Simulation summary

[r2SCAN+rVV10] organosilicate glass (SiCOH) with one methyl group to each Si (modelled as Si22C22O33H66), reaction Si-CH3 + CH3OH → Si-OCH3 + CH4 of one molecule with one Si-CH3 bond, at one 1.86 Å bond picked as typical, with the attacked Si bonded to 2 O and 2 C, and the leaving C to 3 H and 1 Si at angles of 110°, 111° and 112° to the bond, in the product (remark: the glass is a bond-switching model): distance from the attacked Si to the molecule's O = 1.64 Å